## trigonal CsSrBiBr6 (P312, No. 149), +1.6% biaxial (11-20) strain at constant perpendicular cell length
DFT (r2SCAN) results
remark: without LO-TO splitting
highest optical phonon frequency at Γ: 156 1/cm

## SrPd7 (Fm-3m)
hybrid DFT (HSE06) results
remark: without LO-TO splitting
highest optical phonon frequency at Γ: 214 1/cm